Calculated properties

Na$_{2}$SrCaHg$_{2}$Bi$_{2}$ in #122 (temperature: 300, bands: hse06, carriers: holes, doping: 19) was studied in AMSET without the carriers' screening of phonons (r²SCAN's bands fitted to HSE06's, with spin-orbit coupling), where its hole mobility at 300 K (AMSET) equals 406 cm² V⁻¹ s⁻¹, its hole mobility μ$_{h}$ at 300 K along the second-highest-mobility axis (AMSET) equals 436 cm² V⁻¹ s⁻¹, its relative contribution of polar optical phonons to hole scattering in the pure crystal at 300 K equals 85 %, its intrinsic hole–polar-phonon scattering rate at 300 K equals 20.4 per ps, its μ$_{p}$ from AMSET at 300 K and 10¹⁹ holes/cm³ equals 297 cm² V⁻¹ s⁻¹ and its p-type conductivity at p = 10¹⁹ cm⁻³ and 300 K (AMSET) equals 479 S/cm.

BaLaThCu$_{3}$Sb$_{4}$ in #9 (temperature: 300, bands: hse06, carriers: holes, doping: 19) was studied in AMSET without the carriers' screening of phonons (r²SCAN's bands fitted to HSE06's, with spin-orbit coupling), where its hole mobility at 300 K (AMSET) equals 133 cm² V⁻¹ s⁻¹, its hole mobility μ$_{h}$ at 300 K along the second-highest-mobility axis (AMSET) equals 137 cm² V⁻¹ s⁻¹, its relative contribution of polar optical phonons to hole scattering in the pure crystal at 300 K equals 95 %, its intrinsic hole–polar-phonon scattering rate at 300 K equals 19.0 per ps, its μ$_{p}$ from AMSET at 300 K and 10¹⁹ holes/cm³ equals 96 cm² V⁻¹ s⁻¹ and its p-type conductivity at p = 10¹⁹ cm⁻³ and 300 K (AMSET) equals 153 S/cm.

SrCaAuSb in #129 (temperature: 300, bands: hse06, carriers: holes, doping: 19) was studied in AMSET without the carriers' screening of phonons (r²SCAN's bands fitted to HSE06's, with spin-orbit coupling), where its hole mobility at 300 K (AMSET) equals 313 cm² V⁻¹ s⁻¹, its hole mobility μ$_{h}$ at 300 K along the second-highest-mobility axis (AMSET) equals 334 cm² V⁻¹ s⁻¹, its relative contribution of polar optical phonons to hole scattering in the pure crystal at 300 K equals 88 %, its intrinsic hole–polar-phonon scattering rate at 300 K equals 19.1 per ps, its μ$_{p}$ from AMSET at 300 K and 10¹⁹ holes/cm³ equals 241 cm² V⁻¹ s⁻¹ and its p-type conductivity at p = 10¹⁹ cm⁻³ and 300 K (AMSET) equals 386 S/cm.

Within AMSET without the carriers' screening of phonons (r²SCAN's bands fitted to HSE06's, with spin-orbit coupling), 2H-LiTaSe$_{2}$ in #194 (temperature: 300, bands: hse06, carriers: holes, doping: 19) is found to have a hole mobility at 300 K (AMSET) of 233 cm² V⁻¹ s⁻¹, a hole mobility μ$_{h}$ at 300 K along the second-highest-mobility axis (AMSET) of 232 cm² V⁻¹ s⁻¹, a relative contribution of polar optical phonons to hole scattering in the pure crystal at 300 K of 94 %, an intrinsic hole–polar-phonon scattering rate at 300 K of 12.3 per ps, a μ$_{p}$ from AMSET at 300 K and 10¹⁹ holes/cm³ of 97 cm² V⁻¹ s⁻¹ and a p-type conductivity at p = 10¹⁹ cm⁻³ and 300 K (AMSET) of 155 S/cm.

RbTlCu2O2 in P-4m2 (temperature: 300, bands: hse06, carriers: holes, doping: 19) was studied in AMSET without the carriers' screening of phonons (r²SCAN's bands fitted to HSE06's, with spin-orbit coupling), where its hole mobility at 300 K (AMSET) equals 4 cm² V⁻¹ s⁻¹, its hole mobility μ$_{h}$ at 300 K along the second-highest-mobility axis (AMSET) equals 4 cm² V⁻¹ s⁻¹, its relative contribution of polar optical phonons to hole scattering in the pure crystal at 300 K equals 99 %, its intrinsic hole–polar-phonon scattering rate at 300 K equals 228.0 per ps, its μ$_{p}$ from AMSET at 300 K and 10¹⁹ holes/cm³ equals 3 cm² V⁻¹ s⁻¹ and its p-type conductivity at p = 10¹⁹ cm⁻³ and 300 K (AMSET) equals 5 S/cm.

In experiments on As2Te3 (C2/m), the hole mobility is 80 cm²/(V s) (300 K). alpha-As2Te3 in C2/m (temperature: 300, bands: hse06, carriers: holes, doping: 19) was studied in AMSET without the carriers' screening of phonons (r²SCAN's bands fitted to HSE06's, with spin-orbit coupling), where its hole mobility at 300 K (AMSET) equals 300 cm² V⁻¹ s⁻¹, its hole mobility μ$_{h}$ at 300 K along the second-highest-mobility axis (AMSET) equals 430 cm² V⁻¹ s⁻¹, its relative contribution of polar optical phonons to hole scattering in the pure crystal at 300 K equals 93 %, its intrinsic hole–polar-phonon scattering rate at 300 K equals 26.0 per ps, its μ$_{p}$ from AMSET at 300 K and 10¹⁹ holes/cm³ equals 245 cm² V⁻¹ s⁻¹ and its p-type conductivity at p = 10¹⁹ cm⁻³ and 300 K (AMSET) equals 393 S/cm.